DFT results

crystal, symmetry, theory, E_f [eV/atom], measured
trigonal intermetallic Fe2Ni, "P-3m1, no. 164", r²SCAN, 0.0, -
orthorhombic intermetallic Y3Pd7Au2, "Cmmm, no. 65", r²SCAN, -0.9, -
NiPtO3, P21/c, r²SCAN+U, -0.9, -
hexagonal calcium vanadium oxide (Ca10V6O25), "P-6, no. 174", r²SCAN+U, -3.0, -
KNa4(CN2)2(N3), C2/m, r²SCAN, -0.5, -
hexagonal nickel copper silicide (NiCuSi), "P63/mmc, no. 194", r²SCAN, -0.3, -
trigonal MnSi4Te2, "P-3m1, no. 164", r²SCAN+rVV10, -0.1, -
D03 Fe3Ni, -, r²SCAN, 0.0, -
LaNi2P2, I4/mmm, r²SCAN, -1.1, -
orthorhombic intermetallic Pd9Zn10, "Immm, no. 71", r²SCAN, -0.6, -
tetragonal GeO4Po, "I41/a, no. 88", r²SCAN, -1.4, -
Ba2Cu3, R-3m, r²SCAN+rVV10, 0.0, -
beta-ZrSi, Cmcm, r²SCAN, -1.0, "ZrSi (phase not stated): formation enthalpy -155 kJ/mol, or -0.802 eV/atom (298 K)"
CdZn2O3, Cc, r²SCAN, -1.5, -
orthorhombic magnesium cobalt boride (MgCoB4), "Pbam, no. 55", r²SCAN, -0.2, -
PbBi2Te2Se2, Pnma, HSE06+D3, -0.3, -
monoclinic niobium vanadium oxide (Nb3V3O8), "P21/m, no. 11", r²SCAN+U, -2.5, -
tetragonal manganese monoboride, "I41/amd, no. 141", r²SCAN, -0.5, "MnB (Pnma): formation enthalpy -75.3 kJ/mol, or -0.39 eV/atom (298 K)"
BiGaO3, Pc, r²SCAN, -1.7, -
SrPt2AuO6, Cmmm, r²SCAN, -1.0, -
tetragonal Fe4Mn5Sb2Se5, "I4/mmm, no. 139", r²SCAN, -0.5, -
monoclinic Ag2FeO12P3Zn2, "P21, no. 4", r²SCAN+U, -1.9, -
Sc2TiN3, P-3m1, r²SCAN, -2.1, -
trigonal Ge2O6Zr, "P-31m, no. 162", r²SCAN, -2.4, -
rhombohedral iridium gallium germanide (Ir4GaGe3), "R3, no. 146", r²SCAN+rVV10, -0.2, -
triclinic strontium lead copper oxide (SrPbCu4O4), "P-1, no. 2", r²SCAN+U, -1.2, -
trigonal Ge2O6Pt, "P-31m, no. 162", r²SCAN, -1.3, -
VMn2Co3Ge3, Amm2, r²SCAN, -0.3, -
rhombohedral calcium osmium platinum antimonide (CaOs3PtSb12), "R-3, no. 148", r²SCAN, -0.3, -
orthorhombic LiMgN12Sc6Zr4, "Fmm2, no. 42", r²SCAN, -1.9, -
orthorhombic GeSSe, "I212121, no. 24", r²SCAN+rVV10, -0.3, -
CaPt2AuO6, Cmmm, r²SCAN, -1.1, -